First-principles data

BeZn3Al4Sb4Te4 in Pm, #6
functional: r2SCAN+rVV10
bulk modulus: 54 GPa

BiIrSe2 in R-3m, #166
functional: r2SCAN+rVV10
bulk modulus: 83 GPa

BaV4O9 in P2/c
functional: r2SCAN+U
bulk modulus: 89 GPa

Hg2Ni3TeO8 in R-3m, #166
functional: r2SCAN+U
bulk modulus: 138 GPa

Ni2GaAl2 in I4mm
functional: DFT (r2SCAN)
bulk modulus: 154 GPa

CaAl9Bi2Sb7Te in R3m, #160
functional: DFT (r2SCAN)
bulk modulus: 51 GPa

LaCu7O12 in Im-3, #204
functional: r2SCAN+U
bulk modulus: 198 GPa

Tl2MgS4 in Fd-3m, #227
functional: r2SCAN+rVV10
bulk modulus: 65 GPa

BaSn2(OH)6 in R-3, #148
functional: DFT (r2SCAN)
bulk modulus: 15 GPa

Li4TeO5 in I4/m
functional: DFT (r2SCAN)
bulk modulus: 69 GPa

WBe2 in P6_3/mmc, #194
functional: DFT (r2SCAN)
bulk modulus: 229 GPa

thallium(I) orthovanadate (Tl3VO4) in Imm2, #44
functional: r2SCAN+rVV10
bulk modulus: 34 GPa

Mo3N4 in Pnnm, #58
functional: DFT (r2SCAN)
bulk modulus: 274 GPa

Zr2TiS3Cl3 in P2_1/m, #11
functional: r2SCAN+rVV10
bulk modulus: 29 GPa

SnSe2 in R-3m
functional: r2SCAN+rVV10
bulk modulus: 31 GPa

HfTa4C3 in R-3m
functional: DFT (r2SCAN)
bulk modulus: 265 GPa

AgScV2Te4 in R3m, #160
functional: DFT (r2SCAN)
bulk modulus: 56 GPa

Sr2CrVO6 in Fm-3m
functional: r2SCAN+U
bulk modulus: 185 GPa

HfOs in Pm-3m
functional: DFT (r2SCAN)
bulk modulus: 236 GPa

Cu2MgHfO4 in Pnnm, #58
functional: r2SCAN+U
bulk modulus: 135 GPa

Ge31Si in I-43m, #217
functional: DFT (r2SCAN)
bulk modulus: 72 GPa

TiFe3Si2 in P-3m1, #164
functional: DFT (r2SCAN)
bulk modulus: 257 GPa

Mg2SeS in R-3m, #166
functional: r2SCAN+rVV10
bulk modulus: 74 GPa

Sc3HgO in Pm-3m, #221
functional: DFT (r2SCAN)
bulk modulus: 116 GPa